Simulation summary

compound	space group	system	theory	remark	result
MnTiTe4	No. 164	Nb_Ti, on 1 of 4 sublattice sites	PBEsol+DMFT	-	maximum dynamically screened moment of a d shell in the paramagnetic state 3.096 Bohr magnetons; largest instantaneous d-electron local moment 3.332 Bohr magnetons
Hf2Zr2VS10	P3m1	Br substituting for S (site 2 of 10), 1 in 30	PBEsol+DMFT	-	maximum dynamically screened moment of a d shell in the paramagnetic state 1.360 Bohr magnetons; largest instantaneous d-electron local moment 2.102 Bohr magnetons
CuZn2P2O8	P-1	(001) surface, 6.1 Å film	PBEsol+DMFT	-	maximum dynamically screened moment of a d shell in the paramagnetic state 0.869 Bohr magnetons; largest instantaneous d-electron local moment 0.942 Bohr magnetons
L12 Ni3Fe	Pm-3m	Mg substituting for Ni, 1 in 24	PBEsol+DMFT	-	maximum dynamically screened moment of a d shell in the paramagnetic state 2.500 Bohr magnetons; largest instantaneous d-electron local moment 2.725 Bohr magnetons
Pt2IrCr	No. 123	-	PBEsol+DMFT	-	maximum dynamically screened moment of a d shell in the paramagnetic state 2.693 Bohr magnetons; largest instantaneous d-electron local moment 3.190 Bohr magnetons
Al4Cu2Co(0 1 0) slab	No. 8	film 4.1 angstroms in thickness	PBEsol+DMFT	-	maximum dynamically screened moment of a d shell in the paramagnetic state 0.853 Bohr magnetons; largest instantaneous d-electron local moment 1.523 Bohr magnetons; quasiparticle mass enhancement factor m*/mb 2.015
BaYMn4P4	P4/mmm	-	PBEsol+DMFT	-	maximum dynamically screened moment of a d shell in the paramagnetic state 1.931 Bohr magnetons; largest instantaneous d-electron local moment 2.596 Bohr magnetons
Al3Ti	-	film with its surfaces parallel to the (111) planes, roughly 11 Å in thickness, outermost Al sites occupied by Ir	PBEsol+DMFT	-	maximum dynamically screened moment of a d shell in the paramagnetic state 0.290 Bohr magnetons; largest instantaneous d-electron local moment 1.666 Bohr magnetons; quasiparticle mass enhancement factor m*/mb 1.131
theta-Al2O3	-	Cr_Al (6-fold site), on 1 of 12 sublattice sites	PBEsol+DMFT	-	maximum dynamically screened moment of a d shell in the paramagnetic state 2.947 Bohr magnetons; largest instantaneous d-electron local moment 3.076 Bohr magnetons
Ni2TiTe3	No. 11	Hf_Ti, on 1 of 4 sublattice sites	PBEsol+DMFT	-	maximum dynamically screened moment of a d shell in the paramagnetic state 0.220 Bohr magnetons; largest instantaneous d-electron local moment 1.605 Bohr magnetons
InCo2Ta	No. 225	-	PBEsol+DMFT	-	maximum dynamically screened moment of a d shell in the paramagnetic state 0.565 Bohr magnetons; largest instantaneous d-electron local moment 1.483 Bohr magnetons; quasiparticle mass enhancement factor m*/mb 2.030
Fe4CaSr3O12	No. 123	-	PBEsol+DMFT	-	maximum dynamically screened moment of a d shell in the paramagnetic state 3.683 Bohr magnetons; largest instantaneous d-electron local moment 3.852 Bohr magnetons
GaCoFe2C	No. 10	N_C, on 1 of 6 sublattice sites	PBEsol+DMFT	-	maximum dynamically screened moment of a d shell in the paramagnetic state 1.089 Bohr magnetons; largest instantaneous d-electron local moment 2.025 Bohr magnetons
Ca3RhFeO6	R-3c	-	PBEsol+DMFT	-	maximum dynamically screened moment of a d shell in the paramagnetic state 4.737 Bohr magnetons; largest instantaneous d-electron local moment 4.762 Bohr magnetons
chalcopyrite CdSiAs2	-	Cd-site vanadium, on 1 of 8 sublattice sites	PBEsol+DMFT	-	maximum dynamically screened moment of a d shell in the paramagnetic state 3.004 Bohr magnetons; largest instantaneous d-electron local moment 3.191 Bohr magnetons
PtMoTiTa	No. 139	-	PBEsol+DMFT	-	maximum dynamically screened moment of a d shell in the paramagnetic state 0.086 Bohr magnetons; largest instantaneous d-electron local moment 1.692 Bohr magnetons; quasiparticle mass enhancement factor m*/mb 1.069
NiPdCo2	No. 187	-	PBEsol+DMFT	-	maximum dynamically screened moment of a d shell in the paramagnetic state 1.374 Bohr magnetons; largest instantaneous d-electron local moment 1.799 Bohr magnetons; quasiparticle mass enhancement factor m*/mb 3.731
PtCoIr2(11-20) slab	No. 160	film 6.7 angstroms in thickness	PBEsol+DMFT	-	maximum dynamically screened moment of a d shell in the paramagnetic state 1.399 Bohr magnetons; largest instantaneous d-electron local moment 1.831 Bohr magnetons; quasiparticle mass enhancement factor m*/mb 2.187
rutile VO2	P42/mnm	-	PBEsol+DMFT	-	maximum dynamically screened moment of a d shell in the paramagnetic state 0.637 Bohr magnetons; largest instantaneous d-electron local moment 1.572 Bohr magnetons
CrLi2O2F	No. 164	-	PBEsol+DMFT	not the ground state	maximum dynamically screened moment of a d shell in the paramagnetic state 2.887 Bohr magnetons; largest instantaneous d-electron local moment 3.033 Bohr magnetons
CoRu4	No. 166	-	PBEsol+DMFT	-	maximum dynamically screened moment of a d shell in the paramagnetic state 0.539 Bohr magnetons; largest instantaneous d-electron local moment 1.610 Bohr magnetons; quasiparticle mass enhancement factor m*/mb 1.429
MoWSe4	No. 160	Mo_Se⁰ (site 4 of 4), cell size N_atoms = 24	PBEsol+DMFT	-	maximum dynamically screened moment of a d shell in the paramagnetic state 1.875 Bohr magnetons; largest instantaneous d-electron local moment 2.471 Bohr magnetons
ferroelectric TaLiO3	No. 161	Co_Ta, on 1 of 8 sublattice sites	PBEsol+DMFT	-	maximum dynamically screened moment of a d shell in the paramagnetic state 1.871 Bohr magnetons; largest instantaneous d-electron local moment 2.270 Bohr magnetons
Ru3IrCo3	P3m1	Fe substituting for Co (site 6 of 6), 16.7% Fe	PBEsol+DMFT	-	maximum dynamically screened moment of a d shell in the paramagnetic state 1.407 Bohr magnetons; largest instantaneous d-electron local moment 2.276 Bohr magnetons
Ni5Ir	No. 38	-	PBEsol+DMFT	-	maximum dynamically screened moment of a d shell in the paramagnetic state 0.419 Bohr magnetons; largest instantaneous d-electron local moment 1.059 Bohr magnetons
Nb4TaSr2O9	No. 123	N_O (next to 2 Ta), on 1 of 18 sublattice sites	PBEsol+DMFT	-	maximum dynamically screened moment of a d shell in the paramagnetic state 0.126 Bohr magnetons; largest instantaneous d-electron local moment 1.541 Bohr magnetons
MnTl2Cl2Br4	No. 139	V_Br⁰, cell size N_atoms = 36	PBEsol+DMFT	-	maximum dynamically screened moment of a d shell in the paramagnetic state 4.108 Bohr magnetons; largest instantaneous d-electron local moment 4.205 Bohr magnetons
SnMn2F6(11-20) slab	No. 162	film 5.5 angstroms in thickness	PBEsol+DMFT	-	maximum dynamically screened moment of a d shell in the paramagnetic state 4.910 Bohr magnetons; largest instantaneous d-electron local moment 4.919 Bohr magnetons
Y2NiGe3	P6/mmm	-	PBEsol+DMFT	-	maximum dynamically screened moment of a d shell in the paramagnetic state 0.048 Bohr magnetons; largest instantaneous d-electron local moment 0.970 Bohr magnetons; quasiparticle mass enhancement factor m*/mb 1.064
Co5RhRu3	No. 42	-	PBEsol+DMFT	-	maximum dynamically screened moment of a d shell in the paramagnetic state 0.813 Bohr magnetons; largest instantaneous d-electron local moment 1.661 Bohr magnetons; quasiparticle mass enhancement factor m*/mb 1.858
perovskite NiLiH3	-	O_H, on 1 of 24 sublattice sites	PBEsol+DMFT	-	maximum dynamically screened moment of a d shell in the paramagnetic state 0.099 Bohr magnetons; largest instantaneous d-electron local moment 1.028 Bohr magnetons
SnRuMn2(1 1 0) slab	No. 216	film 6.4 angstroms in thickness	PBEsol+DMFT	-	maximum dynamically screened moment of a d shell in the paramagnetic state 3.686 Bohr magnetons; largest instantaneous d-electron local moment 3.817 Bohr magnetons